Computed values

compound	space group	case	functional	remark	result
orthorhombic AlBi2FeO6	Amm2	-	PBEsol	not the ground state; doubtful: the cells may be in different spin or electronic states, so their differences needn't come from the stated change	a-axis lattice constant 7.740 Å; b 5.359 Å; lattice constant c 5.553 Å; volumetric mass density 8.606 g/cm^3; mean nearest-neighbour (NN) spacing 1.935 Å
orthorhombic ordered Ga0.25In0.75Sb	Amm2	uniaxially strained by +1.2% along [010]	PBEsol	-	a-axis lattice constant 4.539 Å; b 9.199 Å; lattice constant c 12.76 Å; volumetric mass density 5.618 g/cm^3; mean nearest-neighbour (NN) spacing 2.747 Å; shortest Sb–neighbor distance in the first coordination shell 2.693 Å
trigonal Ge2SbScTe5	P3m1	biaxially strained by -2.4% in the (0001) plane	rev-vdW-DF2	-	a-axis lattice constant 4.113 Å; lattice constant c 17.39 Å; volumetric mass density 6.192 g/cm^3; mean nearest-neighbour (NN) spacing 2.907 Å; shortest Ge–neighbor distance in the first coordination shell 2.878 Å; longest Ge bond length in the first coordination shell 3.066 Å
monoclinic ordered NiGe0.5Si0.5	P21	-	LDA	-	a-axis lattice constant 4.545 Å; b 4.493 Å; lattice constant c 4.565 Å; volumetric mass density 7.773 g/cm^3; mean nearest-neighbour (NN) spacing 2.345 Å; conventional unit-cell parameter β 91.24 degrees
RuMo3Si8	Cmmm	-1% uniaxial strain along [010]	PBEsol	-	a-axis lattice constant 6.857 Å; b 14.66 Å; lattice constant c 3.548 Å; volumetric mass density 5.714 g/cm^3; mean nearest-neighbour (NN) spacing 2.482 Å; shortest Si–neighbor distance in the first coordination shell 2.460 Å
Cd6SSe2Te3	Cm	-0.75% biaxial strain in the (001) plane	PBE	-	a-axis lattice constant 16.55 Å; b 4.475 Å; lattice constant c 10.80 Å; volumetric mass density 5.373 g/cm^3; mean nearest-neighbour (NN) spacing 2.694 Å; shortest S–neighbor distance in the first coordination shell 2.590 Å
tetragonal Au7Fe	I4/mmm	uniaxially strained by -1% along [110]	PBEsol	-	a-axis lattice constant 5.694 Å; lattice constant c 8.162 Å; volumetric mass density 18.01 g/cm^3; mean nearest-neighbour (NN) spacing 2.847 Å; shortest Fe–neighbor distance in the first coordination shell 2.847 Å; longest Fe bond length in the first coordination shell 2.875 Å
Na2MnNiF7	Imma	-	PBE+U	-	a-axis lattice constant 7.401 Å; b 10.46 Å; lattice constant c 7.434 Å
SrCuTiO4	I4mm	-	PBE	-	a-axis lattice constant 3.742 Å; lattice constant c 12.02 Å; volumetric mass density 5.188 g/cm^3; mean nearest-neighbour (NN) spacing 2.030 Å
ScNbGa2Sb2	Amm2	+0.8% biaxial strain in the (001) plane	PBEsol	-	a-axis lattice constant 3.963 Å; b 3.973 Å; lattice constant c 14.91 Å; volumetric mass density 7.370 g/cm^3; mean nearest-neighbour (NN) spacing 2.817 Å; shortest Nb–neighbor distance in the first coordination shell 2.889 Å
In2PAs	R3m	-2.4% biaxial strain in the (11-20) plane	PBE	-	a-axis lattice constant 4.236 Å; lattice constant c 20.54 Å; volumetric mass density 5.130 g/cm^3; mean nearest-neighbour (NN) spacing 2.571 Å; shortest In–neighbor distance in the first coordination shell 2.548 Å; longest In bond length in the first coordination shell 2.635 Å
rhombohedral Cu3NbSSe3	R3m	-	r²SCAN	-	a-axis lattice constant 7.883 Å; lattice constant c 9.881 Å; volumetric mass density 5.176 g/cm^3; mean nearest-neighbour (NN) spacing 2.366 Å; shortest Cu–neighbor distance in the first coordination shell 2.321 Å; longest Cu bond length in the first coordination shell 2.474 Å
BeAg2SiC2	P-6m2	-	rev-vdW-DF2	-	a-axis lattice constant 3.094 Å; lattice constant c 9.293 Å; volumetric mass density 5.968 g/cm^3; mean nearest-neighbour (NN) spacing 2.060 Å
trigonal C3Pb2Si3Sn2	P3m1	-	rev-vdW-DF2	-	a-axis lattice constant 3.242 Å; lattice constant c 20.62 Å; volumetric mass density 6.830 g/cm^3; mean nearest-neighbour (NN) spacing 2.187 Å
monoclinic GaAlO3	C2/m	-3% biaxial strain in the (001) plane	PBEsol	-	a-axis lattice constant 11.74 Å; b 2.910 Å; lattice constant c 5.842 Å; volumetric mass density 4.954 g/cm^3; mean nearest-neighbour (NN) spacing 1.797 Å; shortest Al–neighbor distance in the first coordination shell 1.752 Å
hexagonal NbReS4	P-6m2	at 2 GPa	rev-vdW-DF2	-	a-axis lattice constant 3.252 Å; lattice constant c 11.56 Å; volumetric mass density 6.388 g/cm^3; mean nearest-neighbour (NN) spacing 2.429 Å; shortest S–neighbor distance in the first coordination shell 2.400 Å; longest S bond length in the first coordination shell 2.458 Å